First-principles data

Si(100)-(2×1), with one H on each dimer atom, etch step (*O)2(*SiH)SiH + F2(g) → (*O)(*SiH)SiHF + *OF (F2 breaking the Si-O back bond; O inserted in two of its back bonds), 1.18 nm² cell | r²SCAN+rVV10 | zero-point vibrational energy (ZPVE) contribution to the reaction energy from isolated reactants to product: 0.01 eV
a-SiO2 with Si-CH3 species at an areal density of 4.1 nm⁻², etch step (*O)3Si(CH3) + HF(g) → (*O)3SiF + CH4(g) (HF replacing CH3), at the silicon atom originally bound to oxygen at 1.61, 1.64 and 1.66 Å and to carbon at 1.84 Å, with the 1.84 Å bond being cleaved, 1.45 nm² slab model | r²SCAN+rVV10 (remark: may include the release of crowding strain; one patch of a glass that a learned potential made; one site of one small amorphous model) | ZPE contribution to the overall reaction energy (reactants and products both separated): 0.04 eV
clean Mo(110), reaction SiCl4 → SiCl3* + Cl* (dissociative adsorption), surface cell area 1.12 nm² | r²SCAN+rVV10 (remark: other bonds change too) | zero-point correction to ΔE_rxn, from the separated reactants to the product: 0.00 eV
Si(001)-(2×1):H surface, apart from the reacting sites, reaction Br* + H* → HBr(g) (recombinative desorption) at neighbouring atoms of two dimers in one row (Ge-Br and Ge-H), surface cell area 2.36 nm² | r²SCAN+rVV10 | zero-point correction to ΔE_rxn, to the separated products: -0.07 eV
bare Nb(110), reaction MoCl5 → MoCl4* + Cl* (dissociative adsorption), 1.23 nm² cell | r²SCAN+rVV10 (remark: other bonds change too) | zero-point correction to ΔE_rxn, from the separated reactants to the product: 0.02 eV
amorphous phase of Ta3N5, reaction Ta-N + HF → Ta-F + H-N of one molecule with one Ta-N bond, single 2.08 Å bond picked for low TS energy, attacked Ta 6-fold coordinated by N, leaving N 3-fold coordinated by Ta with its other bonds at 90° and 100° to this one | r²SCAN+rVV10 (remark: a learned potential made the glass; the molecule falls apart with no barrier; the attacked bond doesn't fully break) | ZPE correction to ΔE_rxn (relative to the separated gas molecule and glass): 0.12 eV
AlN(10-10) clean surface, reaction Hf(NMe2)4 → Hf(NMe2)3* + NMe2* (dissociative adsorption), surface cell area 0.93 nm² | r²SCAN+rVV10 | zero-point correction to ΔE_rxn, from the separated reactants to the product: 0.03 eV
clean Si(001)-2×1 with +3.0% in-plane biaxial strain, reaction 2 P (top layer) → P2(g) + a dimer vacancy (desorption of a group V dimer) at the two atoms of one dimer (bare P and bare P), surface cell area 2.51 nm² | r²SCAN+rVV10 | zero-point correction to ΔE_rxn, to the separated products: -0.08 eV